Simulation summary

rev-vdW-DF2 predicts that cyclo[C(CH2CH3)CH2CH2CH2CH]* on Al/Ni-terminated NiAl(110) (remark: this method missed its lab check) has a chemisorption or physisorption energy (negative if bound) of -0.70 eV and a ΔE_form (ref. CH4(g) and H2(g)) of 5.18 eV.
HSE gives an O vacancy near the interface of Hf0.5Zr0.5O2/SiO2 on the (001) surface of Si (1.8 Å into the amorphous Hf0.5Zr0.5O2 from interface 3, the second interface of SiO2 with Hf0.5Zr0.5O2, at a site bonded to 1 Hf + 1 Si) (remark: one site in one model; not converged with the cell's size; a lower structure may be missing; this method missed its lab check) an effective correlation energy U_eff at charge state +1 of -2.57 eV.
r²SCAN gives an In atom (with a share of the trapped electrons; neighbours O at 2.03, 2.23, 2.25, 2.25 and 2.30 Å; nearest metal Zn at 2.79 Å; 2.03 Å from the defect) at an O vacancy (charge 0; the missing O was bonded to 3 In and 1 Zn; nearest metals Zn at 1.6 Å, In at 2.0 Å, In at 2.2 Å, In at 2.4 Å and In at 3.6 Å) in amorphous mixed oxide of indium, gallium and zinc in the atomic proportions 5:1:3 (remark: not checked against measurements; a learned potential made the glass; it may ionize in a larger cell; with the core hole its sign may differ) an initial-state contribution to the In 1s binding energy shift from the average over In atoms in the defect-free film of -0.16 eV and an initial-state In 1s core-level binding energy shift relative to the same atom in the defect-free structure of 0.39 eV.
r²SCAN predicts that an In atom (bonded to 5 O; 2.54 Å from the defect) at interstitial H (charge -1; as a hydroxyl; nearest metals Zn at 2.3 Å, In at 2.5 Å, In at 2.6 Å, In at 3.0 Å and Ga at 3.5 Å) in amorphous InGaZnO4 with a low mass density of 5.53 g cm⁻³ (remark: such values missed their lab check, which had only other elements; a learned potential made the glass; metals trap two of the electrons, and in HSE06 such forms are almost never as stable as charge +1; includes a lasting rearrangement of the glass) has a quadrupole coupling constant C_Q of ¹¹⁵In of 211 MHz and an electric field gradient asymmetry parameter of 0.79.
r²SCAN gives an O atom (bonded to 1 In and 3 Zn; 3.30 Å from the defect) at an O vacancy holding one H (charge -1; as H on metal; the missing O was bonded to 3 In; nearest metals In at 1.5 Å, In at 2.2 Å, Ga at 2.5 Å, In at 2.7 Å and In at 3.5 Å) in amorphous In-Ga-Zn oxide (In:Ga:Zn = 3:1:2) (remark: not checked against measurements; a learned potential made the glass; it may ionize in a larger cell; metals trap two of the electrons, and in HSE06 such forms are almost never as stable as charge +1; includes a lasting rearrangement of the glass; without the cell's charged background, about 0.2 eV higher per unit of positive charge; with the core hole its sign may differ) an initial-state contribution to the O 1s binding energy shift from the average over O atoms in the defect-free film of 0.30 eV and an initial-state O 1s core-level binding energy shift relative to the same atom in the defect-free structure of -0.06 eV.
RPBE//r2SCAN+rVV10 predicts that the reaction O-Ru(C5H5)* + H2 → O-RuH* + CpH (co-reactant's ligand exchange; following O-H* + RuCp2 → O-Ru(C5H5)* + CpH; the grafted Ru is bonded to one O and one OH of the surface) on α-cristobalite SiO2(101) with 4.9 single silanols per nm² (1.63 nm² cell) (remark: not checked against measurements) has a binding energy before reaction (negative if bound) of -0.05 eV, an E_rxn (separated products vs. separated reactants) of 2.47 eV, a best-site reaction energy including product desorption, from separated reactants to separated products (best of the sites found) of 2.48 eV, a reaction energy ΔE, separated reactants → adsorbed products (before desorption) of 0.19 eV and a desorption energy of the gaseous product of 2.28 eV.
r2SCAN+SOC predicts that Td-tungsten telluride (r2SCAN structure, axes a < b < c) (remark: without dispersion, so weakly bound layers or chains may lie too far apart; its Fermi surface is small, so slight doping could change this greatly) has a ⟨vF⟩ of 2.35 ×10⁵ m/s.
harmonic transition-state theory on r2SCAN+rVV10//rev-vdW-DF2 predicts that the surface reaction N(CH3)2_ads → CH3NCH2_ads + H_ads on RhAl(110), Al/Rh termination (remark: the same calculation in rev-vdW-DF2 missed its lab check on barriers) has a 200 °C forward rate constant, log10(k/s⁻¹) of 7.8, a 300 °C forward rate constant, log10(k/s⁻¹) of 8.7, a 400 °C forward rate constant, log10(k/s⁻¹) of 9.3 and a 300 °C reverse rate constant per site at unit coverages, log10(k/s⁻¹) of 7.1.
ωB97M-V//ωB97X-D3(BJ) predicts that the process CI4(g) + e⁻ → CI3(g) + I⁺(g) + 2e⁻ has a reaction threshold energy from thermochemistry at 0 K of 11.87 eV.
rev-vdW-DF2 predicts that Hacac adsorbed on Ru/Si-terminated CsCl-type RuSi(110) (Hacac: acetylacetone (enol)) (remark: this method missed its lab check) has a chemisorption or physisorption energy (negative if bound) of -0.89 eV and a formation energy relative to CH4(g), H2O(g) and H2(g) of 4.41 eV.
scalar-relativistic Hartree-Fock gives an isolated pair of neutral In and Sn atoms (lowest electronic state found, classical scattering by the repulsive part of the potential, by centre-of-mass energy) (remark: not checked against measurements) a momentum-transfer cross section at 100 eV of 5.52 Å², a momentum-transfer cross section at 300 eV of 3.62 Å², a momentum-transfer cross section at 1000 eV of 2.03 Å² and a momentum-transfer cross section at 3000 eV of 1.10 Å².
HSE gives interstitial H next to interstitial O in α-Al2O3 (space group R-3c) (charge 0, spin 1/2, about C1 symmetry, nucleus: O with 2 Al at 1.80 to 1.89 Å and 1 O at 1.86 Å, part of the defect and with the most spin) (remark: this charge is never the stable one) a ¹⁷O HFC principal value Aii (lowest in magnitude) of 37.0 MHz, an oxygen-17 hyperfine interaction tensor eigenvalue with the middle absolute value of 37.3 MHz, a principal component of A(¹⁷O) with the largest absolute value of -274 MHz and a core-polarization contribution to the ¹⁷O isotropic hyperfine coupling constant of 88.0 MHz.
r²SCAN predicts that an O atom (neighbours Zn at 1.86 Å (which has 3 O), Zn at 1.91 Å (4 O), Zn at 1.97 Å (4 O); 2.17 Å from the defect) at an O vacancy holding one H (charge 0; as H on metal; the missing O was bonded to 1 Ga and 3 Zn; nearest metals Ga at 1.7 Å, Zn at 2.2 Å, Zn at 2.3 Å, Zn at 2.7 Å and Zn at 3.3 Å) in amorphous gallium zinc oxide with an atomic Ga:Zn ratio of 1:5 (remark: a learned potential made the glass; it may ionize in a larger cell; this form is never the stable one in HSE06) has a Ns↑ − Ns↓ in the atom's PAW sphere of 0.005 electrons and a np↑ − np↓ within the atomic PAW sphere of 0.106 electrons.
PBEsol on HSE06 geometries gives substitutional B complexed with substitutional In in diamond cubic elemental silicon (space group Fd-3m, no. 227) (charge -1, spin 1/2, about C3v symmetry, nucleus: Si with 4 Si at 2.36 to 2.39 Å, 3.54 Å from the atom with the most spin, mean of 3 alike) a local spin population from Voronoi analysis of 0.039 electrons.
r2SCAN+rVV10 predicts that the reaction Ru(EtCp)2 → C14H17Ru* + H* (by C-H scission; Ru(EtCp)2 = bis(ethylcyclopentadienyl)ruthenium) at a full inhibitor layer of 2,2,6,6-tetramethyl-3,5-heptanedione (enol) (bound by Hthd → C11H19O2* + ½ H2; 1.9 per nm²) on pristine Ru(0001) (1.57 nm² cell) (remark: not checked against measurements) has an E(adsorbed products) − E(separated reactants) of 0.88 eV.
transition-state theory on PBEsol gives an individual copper atom adsorbed on the (111) surface of rhodium under an equibiaxial compressive strain of 3% (remark: not checked against measurements) a hopping rate per path in the easiest direction at 25 °C of 2.6e+10 s⁻¹ and a hopping rate per path in the easiest direction at 100 °C of 6.2e+10 s⁻¹.
RPBE//rev-vdW-DF2 predicts that the dissociation of adsorbed C2H6 into adsorbed C2H5 and H on Ir(111) has a transition-state energy relative to the gas-phase reactant of 1.02 eV.
rev-vdW-DF2 predicts that the surface reaction CH2CCH_ads → CHCCH_ads + H_ads on NiSi(111), Ni/Si termination (remark: not checked against measurements) has an energy of reaction with all species adsorbed separately of -0.11 eV.
r2SCAN+rVV10//rev-vdW-DF2 predicts that the reaction Si3H8* → SiH3SiH2SiH2* + H* on Sc/Si-terminated ScSi(010) (axes c < a < b) (remark: not checked against measurements; the program warned about an electronic state) has an energy of reaction with all species adsorbed separately of -0.28 eV.
ωB97X-D3(BJ) gives the gas-phase formation of Sn(CH3O)Cl3 and HCl from SnCl4 and CH3OH by protonolysis a Sn-O distance (new bond, first product) of 1.92 Å, a Mayer bond order of the new Sn-O bond in the first product of 0.96, a Hirshfeld charge of Sn in the first product of 0.62 e, a new H–Cl bond length in the second product of 1.28 Å and a H-Cl Mayer BO (bond formed, product 2) of 0.99.
r2SCAN+rVV10 gives RuO4 adsorbed on a full inhibitor layer of hexafluoroacetylacetone (enol) (bound by Hhfac + NH2* → C5HO2F6* + NH3; 1.7 per nm²), less one molecule per cell, on a-Si3N4 surface bearing 4.3 NH2 groups and 4.3 NH groups per nm² (1.16 nm² cell) (remark: not checked against measurements; one patch of a glass that a learned potential made; the slab has a lower form) an adsorption energy of the intact molecule, negative when bound of -0.79 eV.
r2SCAN+rVV10 gives In- and Nb-codoped o-Hf0.5Zr0.5O2 (Pca2₁), In at 12.5% and Nb at 12.5% of the cation sublattice (stress-free, one quasi-random Hf12Zr12In4Nb4O64 cell, uniform polarization reversal with oxygen crossing the cation planes, through Pbcm) (remark: this method missed its lab check; real films switch at far lower fields) an intrinsic coercive field for forward switching, from the steepest slope of the energy path of 15.8 MV/cm and an intrinsic coercive field from max. dE/dP along the path, backward switching of 14.6 MV/cm.
r2SCAN on r2SCAN+rVV10 geometries predicts that reacted B2H6 (split into B2H5 (on Co) and H (on Co)) on bare Co(0001) (coverage 1.19 per nm²) (remark: other products may be lower) has a WF after adsorption of 4.73 eV.
r2SCAN+rVV10 predicts that one H2O molecule in Si28B6P4O75 glass (a borophosphosilicate with Si, B and P in the atomic proportions 14:3:2) (at one cell's bottleneck, in a ring of 7 Si, 1 B, 3 P and 11 O atoms, centred 2.12 Å from the nearest atom of the undisturbed glass, closest contact H to O 1.80 Å, at the transition state) (remark: the glass is a bond-switching model) has a 7th highest harmonic frequency of the guest (host atoms fixed) of 260 cm⁻¹ and a 8th highest harmonic frequency of the guest (host atoms fixed) of 220 cm⁻¹.
RPBE gives RhTi2 (space group I4/mmm, no. 139) (remark: not checked against measurements) a dimensionless electron–phonon coupling λel-ph of 0.162, a transport electron-phonon coupling constant λtr along a of 0.145, a transport EPC constant λtr (c axis) of 0.158 and a logarithmically averaged phonon energy ħω_log of 22.6 meV.
transition-state theory on RPBE//r2SCAN+rVV10 gives the etch step CH3F(g) → CH3 (on 1 O) + F (on 1 Hf) (CH3F breaking its C-F bond) on pristine amorphous HfO2 surface (1.19 nm² cell) (remark: not checked against measurements; one patch of a glass that a learned potential made) a log10 of the rate of passing over the activation barrier in s⁻¹ per available site, gas reactant at 1 Torr, 250 °C of -8.8, a log10 of the rate of passing over the activation barrier in s⁻¹ per available site, gas reactant at 1 Torr, 600 °C of -4.4, a log10 k_ads→TS (s⁻¹) at 25 °C, adsorbed state as reactant of -10.7, a log10 k_ads→TS (s⁻¹) at 250 °C, adsorbed state as reactant of -0.9 and a log10 k_ads→TS (s⁻¹) at 600 °C, adsorbed state as reactant of 4.4.
HSE06 (partly with r2SCAN force constants) + T-matrix and Boltzmann transport predicts that Nb on Si's site in 3C-SiC (space group F-43m) (charge +1, no free-carrier scattering) (remark: the same calculation in r2SCAN missed its lab check on dopants that give free carriers; the defect's scattering is probably a little low; may not be converged in the phonon mesh; rough, as it's largely extrapolated to long waves; from a small supercell, whose images affect the defect strongly) has a phonon thermal conductivity at room temperature and a defect density of 1 × 10²¹ cm⁻³ of 77.6 W/m·K.
r2SCAN+rVV10//rev-vdW-DF2 predicts that the dissociation of adsorbed CH3C(CH3)OH into adsorbed CH3C(CH3)O and H on Cu(111) (remark: not checked against measurements) has an energy of reaction with all species adsorbed separately of -0.59 eV.
transition-state theory on optB88-vdW//r2SCAN+rVV10 gives WCl5 adsorbed on bare TiN(100) (1.16 nm² cell) (remark: not checked against measurements) an Ea(molecular desorption, 250 °C) in the Arrhenius rate law of 5.22 eV, a log10 k_des (k_des in s⁻¹) for desorption of the intact molecule at 150 °C of -42.7, a log10 k_des (k_des in s⁻¹) for desorption of the intact molecule at 250 °C of -30.8, a log10 k_des (k_des in s⁻¹) for desorption of the intact molecule at 350 °C of -22.8 and a log10 k_des (k_des in s⁻¹) for desorption of the intact molecule at 450 °C of -17.0.
PBE0-D3(BJ) on r2SCAN+rVV10 geometries gives one CO2 molecule in amorphous SiBCN containing 8 atomic percent hydrogen (modeled as Si28B24N54C8H10) (at one cell's lowest site, centred 2.78 Å from the nearest atom of the undisturbed glass, closest contact O to H 2.41 Å) (remark: not checked against measurements; the glass is a bond-switching model; for the intact gas, which may also react with the glass) an incorporation energy relative to the isolated gas species (negative if bound) of -0.51 eV.
r2SCAN + transition-state theory with a kT/h prefactor predicts that a Si dangling bond (backed by two Si and one O) near the interface of HfSiO4 on Si(001) (0.6 Å into the Si from interface 2, the lower (001) face of Si against HfSiO4, total charge 0, reaction: Si-H → bare Si + H in a nearby bond) (remark: one path at one site in one model; the same calculation in HSE06 missed its lab check) has an order of magnitude, log10(k/s⁻¹), of the forward rate with zero-point vibrational energy correction at 125 °C of -20.3 and an order of magnitude, log10(k/s⁻¹), of the forward rate with zero-point vibrational energy correction at 400 °C of -6.5.
GGA-PBEsol gives PtCd (space group P4/mmm) (r2SCAN structure) an a-axis ρ₀λ figure of merit in the constant-mean-free-path approximation of 12.8 ×10⁻¹⁶ Ω m², a ρ₀λ product along c (constant mean free path approximation) of 9.12 ×10⁻¹⁶ Ω m² and a ratio λ/⟨σ⟩ of mean free path to direction-averaged conductivity (constant λ) of 11.3 ×10⁻¹⁶ Ω m².